Computed values

Task: estimate the result of a mean-field microkinetic model on optB88-vdW//rev-vdW-DF2 (worse than guessing on published processes) for the thermal ALD cycle WCl6 / purge / N2H4 / purge for W on W(110) (doses: 10 Pa for 2 s then 100 Pa for 10 s, with 5 s purges) (remark: this model missed its lab check; saturation is unsure, as dense layers rebuild the surface; no growth of W, with solid WCl4 favoured; that may be false, as this functional puts deposition too far uphill).
Answer: net W GPC at 100 °C 0.00 atoms/nm²

Q: What does HSE06 give for a lithium–zinc defect pair (Li(Al)–Zn(Al)) in aluminum nitride (AlN) (charge -1, spin 1, about Cs symmetry, nucleus: Al with 4 N at 1.87 to 1.91 Å, 1.91 Å from the atom with the most spin)?
A: The aluminum-27 nuclear quadrupole coupling eQV_zz/h is 5.52 MHz, the EFG asymmetry parameter η is 0.46, the local spin population from Voronoi analysis is 0.001 electrons, the s-orbital spin population in the atom's PAW sphere is -0.003 electrons, the atomic p spin population ρ_p (PAW sphere) is -0.005 electrons and the d-projected spin magnetization within the atom's PAW sphere is 0.004 electrons.

Q: What does harmonic transition-state theory on optB88-vdW//rev-vdW-DF2 give for the surface reaction Al(CH3)2Cl* → Al(CH3)2* + Cl* on RhAl (110), Al/Rh-terminated, carrying 5.9 Cl per nm² beforehand (surface cell area 1.01 nm²) (remark: the same calculation in rev-vdW-DF2 missed its lab check on clean surfaces' barriers; the layer rearranges into a higher form than its reference, and a lower one may exist; an adsorbed state may be short-lived; only an estimate, as no saddle converged; may be too fast, as any rise to the separated fragments isn't counted)?
A: The log10(k_1/s⁻¹), forward step, T = 200 °C is 6.7, the log10(k_1/s⁻¹), forward step, T = 300 °C is 7.9 and the log10(k_1/s⁻¹), forward step, T = 400 °C is 8.8.

Task: estimate the r2SCAN result for C occupying one Si site near the interface between (11-20)-oriented 4H-SiC and its SiO2 overlayer (z = 0.6 Å into a-SiO2 (z = 0 at interface 2), bonding neighbors: 1 C, 3 O) (remark: one site in one model; the same calculation in HSE06 missed its lab check).
Answer: thermodynamic transition level ε(+2/0) relative to the 4H-SiC valence band maximum 0.05 eV

Task: estimate the HSE06 result for interstitial P in Si2CN4 (Aea2) (with the pure elements as reservoirs) (remark: a lower state may be missing; not checked against measurements).
Answer: formation energy E_f of the defect with charge -2 for a Fermi level at the top of the valence band 10.88 eV and formation energy E_f of the defect with charge -3 for a Fermi level at the top of the valence band 15.81 eV

Task: estimate the RPBE ΔSCF on r2SCAN+rVV10 geometries result for a C atom (in C2H6N; bonded to 3 H and N; one of 2 alike) of the adsorbed product of the step Ta(NMe2)5 → Ta(NMe2)4* + NMe2* on bare Ir(111) (coverage 0.98 per nm²) (remark: not checked against measurements; the product may have lower forms).
Answer: C 1s XPS chemical shift vs. C bonded to 3 H and N in gas-phase Ta[N(CH3)2]5 (adsorbate-free surface work function added) -0.32 eV

Task: estimate the harmonic transition-state theory on r2SCAN+rVV10//rev-vdW-DF2 result for the reaction AlCpI* → Al(Cp)* + I* on Al-terminated NiAl(100) (remark: the same calculation in rev-vdW-DF2 missed its lab check on barriers; an adsorbate's ring lies on the surface, and has nearly left its metal).
Answer: log10(k_1/s⁻¹), forward step, T = 200 °C 10.7, log10(k_1/s⁻¹), forward step, T = 300 °C 11.0, log10(k_1/s⁻¹), forward step, T = 400 °C 11.3 and log10 of the backward rate constant in site⁻¹ s⁻¹ at 300 °C and unit coverages 8.7

Task: estimate the HSE06-D3(BJ) on r2SCAN+rVV10 geometries result for one Ar guest atom on free-standing monolayer 1H-MoSe2 in which one Se of the top face is swapped for O (remark: r2SCAN+rVV10 missed its lab check on the few such cases measured; bonds of the sheet break open; new bonds form within the sheet; assumes that the spin changes freely; partly strain, at r2SCAN+rVV10's lattice constant).
Answer: activation energy E_a for passing through the sheet, starting from the upper-side physisorption well 8.23 eV

Q: What does transition-state theory on ωB97M-V//r2SCAN+rVV10 give for the ligand transfer F* + SiHCl(CH3)2 → H* + SiFCl(CH3)2, which hands H to a top Si atom (originally bonded to 3 O and 1 F) on low-cristobalite SiO2(101) with 4.9 F per nm² (1.63 nm² surface cell) (remark: r2SCAN+rVV10 missed its lab check on barriers)?
A: The log10 r (r in s⁻¹ per free site) from the gas phase at 1 Torr, 150 °C is -17.5, the log10 r (r in s⁻¹ per free site) from the gas phase at 1 Torr, 250 °C is -14.1, the log10 r (r in s⁻¹ per free site) from the gas phase at 1 Torr, 350 °C is -11.7, the log10 k (k in s⁻¹) at 150 °C, starting from the adsorbed state is -10.4, the log10 k (k in s⁻¹) at 250 °C, starting from the adsorbed state is -6.2 and the log10 k (k in s⁻¹) at 350 °C, starting from the adsorbed state is -3.4.

Q: What does DD-r2SCAN give for a fluorine–yttrium defect pair (F(O)–Y(Hf)) in ordered Hf0.5Zr0.5O2 (Pc) (alloy with ordered site occupancies, energetically preferred defect structure taken separately for each charge) (remark: not checked against measurements)?
A: The lowest principal value of the defect elastic dipole, q = -2, Fermi energy at the valence-band maximum (expansion positive) is 7.6 eV, the middle of the three eigenvalues of the elastic dipole P, charge state q = -2, Fermi level pinned at the VBM, P > 0 for expansion is 15.9 eV and the P_1 in the -2 charge state for E_F = E_v (elastic dipole principal values ordered P_1 ≥ P_2 ≥ P_3, positive for dilatation of the crystal) is 26.2 eV.

Task: estimate the PBE0-D3(BJ)//ωB97X-D3(BJ) result for the gas-phase dissociative ionization e⁻ + Co(CO)2(NO)(PMe3) → Co(CO)2(PMe3)⁺ + NO + 2 e⁻ (remark: not checked against measurements).
Answer: 0 K thermochemical limit for the reaction 8.02 eV

Q: What does PBEsol on HSE06 geometries give for an iron–nitrogen defect pair (Fe(Ga)–N(O)) in β-Ga2O3 (C2/m) (charge +1, spin 5/2, on the Ga site with 6 O at a mean 2.00 Å and the O site with 3 Ga at a mean 1.87 Å, about Cs symmetry, nucleus: N with 1 O at 1.51 Å, 2 Ga at 1.96 Å and 1 Fe at 2.09 Å, part of the defect, 2.09 Å from the atom with the most spin)?
A: The ¹⁴N isotropic hyperfine coupling constant is 10.0 MHz, the ¹⁴N dipolar HFCC A_dip (A∥ = A_iso + 2A_dip) is 1.36 MHz, the ¹⁴N nuclear quadrupole coupling constant is 7.61 MHz and the local spin population from Voronoi analysis is 0.127 electrons.

Task: estimate the HSE06 result for substitutional boron on the silicon site in 4H-CSi (site 2b, first coordination shell 4 × C, average site–C distance 1.89 Å) (remark: the host's gap may be too narrow; not checked against measurements).
Answer: acceptor ionization energy (0/−) 0.26 eV
In experiments on CSi (4H, P63mc), the defect level above the valence band is 300 meV (for B, acceptor, shallowest site).

Q: What does PBEsol on rescaled r2SCAN geometries give for a free-standing 1.83 nm thick (110) film of TiAl (P4/mmm) (indices of the four-atom cell, 13 atomic layers, both faces Al-terminated) (remark: not checked against measurements)?
A: The per-atom excess energy E_exc vs. bulk (0 K, extra atoms vs. Al metal) is 0.153 eV atom⁻¹ and the E_excess/A_nominal at 0 K (surplus atoms vs. metallic Al) is 1.41 J/m^2.

Q: What does LAK on r2SCAN geometries give for an In atom (bonded to 6 O; 3.89 Å from the defect) at interstitial H (charge +1; as a hydroxyl; nearest metals Ga at 2.4 Å, In at 2.5 Å, In at 2.8 Å, In at 2.9 Å and In at 3.0 Å) in a-In–Ga–Zn–O with cation ratio In:Ga:Zn = 3:2:1 (remark: such values missed their lab check, which had only other elements; a learned potential made the glass)?
A: The ¹¹⁵In quadrupolar coupling constant C_Q is -165 MHz.

Q: What does ωB97X-V give for the product complex of the gas-phase silylation Ni(dmap)2 + Si2H6 → Ni(SiH3)(dmap) + SiH3OCH(CH2N(CH3)2)(CH3) (singlet; dmap: 1-dimethylamino-2-propoxide) (remark: spin-contaminated)?
A: The nickel–nitrogen distance for the bond that the reaction cleaves is 2.07 angstrom, the Mayer bond order of the Ni–N bond broken in the reaction is 0.46, the length of the Si-Si bond cleaved in the reaction is 5.20 angstrom, the Mayer bond order of the silicon–silicon bond that breaks during the reaction is 0.00, the separation of the nickel and silicon atoms between which the reaction forms a bond is 2.29 angstrom and the MBO(Ni–Si) for the bond formed during the reaction is 0.97.

Task: estimate the r2SCAN+rVV10//rev-vdW-DF2 result for the reaction CH3* → CH2* + H* on Si-terminated C54-TiSi2(111) precovered with 10.3 CH3 per nm² (surface cell area 1.36 nm²) (remark: the same calculation in rev-vdW-DF2 missed its lab check on clean surfaces' barriers; the layer has a lower arrangement that the search missed; the surface itself rearranges; counts from the reactant's rearranged layer; may include a further rebuilding of the surface).
Answer: ΔE_TS relative to the clean surface (gas-phase reference for both) 0.87 eV

Task: estimate the result of a mean-field microkinetic model on rev-vdW-DF2 (worse than guessing on published processes) for the thermal ALD cycle Mo(C6H6)2 / purge / NH3 / purge for Mo on Mo(111) (doses: 10 Pa for 2 s then 100 Pa for 10 s, with 5 s purges) (remark: this model missed its lab check; the model has no sink for the precursor's carbon, so any that stays limits growth; saturation is unsure, as dense layers rebuild the surface; no growth of Mo, with solid C favoured; that may be false, as this functional puts deposition too far uphill).
Answer: net Mo GPC at 100 °C 0.00 atoms/nm², net Mo GPC at 200 °C 0.00 atoms/nm² and net Mo GPC at 300 °C 0.00 atoms/nm²

Task: estimate the r2SCAN result for the Si dangling bond backed by Si_2O, with added OH, in the interface region of HfSiO4 on a Si(001) substrate (depth 0.7 Å in the Si, upper (001) face against HfSiO4, interface 1) (remark: one site in one model; the site was built around H, so may be tight; a lower structure may be missing; not checked against measurements).
Answer: ΔE_rxn for passivation against O2 and H2 molecules at a mid-gap E_F of Si (negative exothermic) -4.57 eV and defect passivation energy with H2O as the reactant and 1/2 H2 as the byproduct (Fermi energy at the center of the silicon bandgap, negative if exothermic) -2.09 eV

Task: estimate the LC-ωPBE-D3(BJ)/SMD//B3LYP-D4 result for SiH2(OH)-SiH3 + HF2⁻ + NH4⁺ (aqueous Si–Si cleavage, Si cluster model) (3 extra explicit H2O, [preassociated etchant] = 1 M, associative mechanism) (remark: this method missed its lab check; the change with temperature is unreliable; rough, as its top isn't a saddle).
Answer: common logarithm of the transition-state theory (TST) rate per bond per second with 1 molar pre-associated etchant at 80 °C -1.9

Task: estimate the rev-vdW-DF2 result for boron interstitial in the subsurface region of PtSi(011) (Si-terminated) (cell convention b < a < c, B, 1.3 nm⁻², most stable site with depth d ≤ 2.37 Å) (remark: this method missed its lab check on pure metals; a host atom moved far off its site).
Answer: E_abs = E(host + B) − E(host) − [E(BH3, gas) − 3/2 E(H2, gas)] 0.87 eV

Q: What does HSE06 give for antimony on the gallium site in gallium antimonide (GaSb) (most stable configuration of each charge state) (remark: not checked against measurements)?
A: The Fermi level above E_V at which the stable charge state changes between +2 and +1, for a hydrostatic volume change of -1.5% is 0.356 eV, the Fermi level above E_V at which the stable charge state changes between +2 and +1, for a hydrostatic volume change of +1.5% is 0.345 eV, the (+2/+1) charge transition level above the VBM at -2% biaxial strain in the (001) plane is 0.268 eV, the (+2/+1) charge transition level above the VBM at +2% biaxial strain in the (001) plane is 0.194 eV, the ε(+2/+1) − E_VBM under [110] uniaxial stress at -1% strain is 0.288 eV and the ε(+2/+1) − E_VBM under [110] uniaxial stress at +1% strain is 0.310 eV.

Task: estimate the HSE06 on r2SCAN geometries result for an O atom (bonded to 2 Ga and 1 Zn; 3.77 Å from the defect) at an O vacancy holding two H (charge +2; as one H on metal and a hydroxyl; the missing O was bonded to 2 Ga and 1 Zn; nearest metals Ga at 1.9 Å, Ga at 2.2 Å, Zn at 2.6 Å, Ga at 3.0 Å and Ga at 3.6 Å) in a-In–Ga–Zn–O with cation ratio In:Ga:Zn = 1:4:1 (remark: such values missed their lab check; a learned potential made the glass).
Answer: ¹⁷O C_Q 5.47 MHz

Task: estimate the r2SCAN+rVV10 on r2SCAN geometries result for an extra Co atom in amorphous AlN (mean over cells' lowest sites) (remark: not checked against measurements; a learned potential made the glass).
Answer: transition level ε(2+/+) measured from the VBM 0.47 eV, transition level ε(+/0) measured from the VBM 1.60 eV and acceptor ionization energy (0/−) 2.22 eV

Q: What does HSE06 give for interstitial O near the interface of amorphous HfO2 on amorphous In2O3 (3.4 Å into the amorphous HfO2 from interface 2, bonded to 3 Hf + 1 O at charge 0, bonded to 3 Hf at charge -2) (remark: one site in one model; one charge is only metastable; its depth differs with its charge; this method missed its lab check)?
A: The ε(0/-2) − E_VBM, a-In2O3 is 2.30 eV, the E_CBM(a-In2O3) − ε(0/-2) is -0.26 eV, the ε(0/-2) − E_VBM, a-HfO2 is 2.32 eV and the E_CBM(a-HfO2) − ε(0/-2) is 3.23 eV.

Q: What does HSE06 (relaxed in HSE06) give for H_i defect in amorphous Al-Sn-Zn oxide, cation ratio Al:Sn:Zn = 1:2:4 (remark: a learned potential made the glass; not checked against measurements; the RPA puts such levels lower in energy)?
A: The SD over sites of the (+1/-1) CTL (hydridic H only at q = -1) is 0.25 eV.

Q: What does transition-state theory on RPBE with r2SCAN+rVV10's prefactor give for a single Cu atom adsorbed on the Al(111) surface at a biaxial tensile strain of 1.5% (remark: not checked against measurements; only a scale, as the barrier is under 3 kT)?
A: The site-to-site jump frequency per path along the easiest direction at 25 °C is 8e+11 s⁻¹, the site-to-site jump frequency per path along the easiest direction at 100 °C is 1e+12 s⁻¹, the site-to-site jump frequency per path along the easiest direction at 250 °C is 1.4e+12 s⁻¹ and the site-to-site jump frequency per path along the easiest direction at 400 °C is 1.6e+12 s⁻¹.

Task: estimate the rev-vdW-DF2 result for the band of the rock of CH3 bonded to Zn (2 modes per cell) at the reacting site after the step Zn(CH3)2(g) + H* → ZnCH3* + CH4(g) (at a surface P atom; with one H on each dimer) on H/In0.5Ga0.5P(001)-2×2 (cell area 1.3 nm²) (remark: not checked against measurements; the product may have lower forms).
Answer: surface-normal component of the infrared intensity per cell 4.4 km/mol

Task: estimate the DD-RSH-CAM result for substitutional iridium on the arsenic site in monoclinic As2Se3 (4e position, CN = 3 (Se), average neighbour distance 2.43 Å) (remark: a lower state may be missing; spin-orbit coupling matters here, and is left out; less sure for a partly filled d or f shell; a charge may not be stable).
Answer: transition level ε(2+/+) measured from the VBM 0.21 eV, transition level ε(2+/+) measured down from the CBM 1.95 eV, transition level ε(+/0) measured from the VBM 0.26 eV, donor ionization energy (+/0) 1.89 eV, transition level ε(2−/3−) measured from the VBM 2.01 eV and transition level ε(2−/3−) measured down from the CBM 0.14 eV

Q: What does rev-vdW-DF2 on r2SCAN+rVV10 geometries give for one Ar atom in amorphous Y2O3 network (remark: not checked against measurements; a learned potential made the glass; in some cells a lower path may be missing, or the gas only turns or shifts at the saddle, or the barrier is only a lower bound for its path, or one of the path's saddles is unconfirmed, so the barrier may be too low, or what the saddle joins is unconfirmed, or the top is approximate, as no saddle converged)?
A: The activation energy for permeation, from the gas phase to the top of the easiest path through the glass (median of 5 cells) is 3.90 eV and the diffusion energy barrier ΔE_diff (top of the easiest pathway through the glass, with the lowest-energy site as zero), median value for 5 cells is 2.65 eV.

Task: estimate the r2SCAN result for Cl diffusion along the coincidence interface of Cu(001) with TiN(001) (matched at 13:9 surface cells, rotated by 33.7°, TiN strained by 1.5% and 1.5%) (remark: this method missed its lab check; an idealized interface).
Answer: E_a along [110], with any defect formation energy included 0.82 eV and E_a along [-110], with any defect formation energy included 0.82 eV

Task: estimate the HSE06 result for interstitial O near the interface of amorphous HfO2 on amorphous InGa3Zn2O8 (2.5 Å into the amorphous HfO2 from interface 1, bonded to 2 Hf + 1 O at charge +2, bonded to 3 Hf + 1 Zn at charge -2) (remark: one site in one model; a metastable level; the defect moves or rebonds away from this site; this method missed its lab check; includes rebonding).
Answer: ΔQ between the relaxed geometries of charge states 0 and -1 10.1 amu^½ Å